Simulation summary

With HSE06 on r²SCAN geometries, we obtain for an H atom (neighbours Zn at 1.74 Å (which has 3 O), In at 1.94 Å (3 O); nearest O at 3.05 and 3.08 Å) at an O vacancy holding one H (charge 0; as H on metal; the missing O was bonded to 2 In and 2 Zn; nearest metals In at 1.8 Å, In at 2.2 Å, Zn at 2.3 Å, Zn at 2.5 Å and Ga at 4.0 Å) in InGaZnO4 in a low-density amorphous state at 5.24 g/cm³ (remark: a learned potential made the glass; this form is never the stable one in HSE06) an integrated s spin density within the atom's PAW sphere of 0.036 electrons.